Computed values

At the DFT-PBEsol level, NbCrN2 (P3m1) shows a volume of 11.4 Å³/atom. According to DFT-PBEsol, MgZnSn2O6 (R3) has a hole mass (harmonic mean over directions) of 2.028 m_e, a shear modulus (Hill average) of 63.50 GPa, a Young's modulus (Hill average) of 167.7 GPa, an elastic constant C11 of 289.2 GPa, an elastic constant C12 of 135.8 GPa and an elastic constant C13 of 89.64 GPa. At the DFT (LDA) level, a Bi substitutional on Ge (next to 2 C) in Ge3Si2C (Imm2) (16.7% Bi doping) shows a density of states within about 0.4 eV of the Fermi level of 0.165 states/eV per atom. At the RPBE level, a neutral O interstitial in Al2SiO5 (Pnnm) (32-atom cell) shows a theoretical widest gap near the Fermi level of 3.089 eV and a theoretical gap between filled and empty levels of 3.089 eV. Measurements on undoped Al2SiO5 (andalusite, Pnnm) find a band gap of 9.2 eV (300 K, normal-incidence specular reflectance).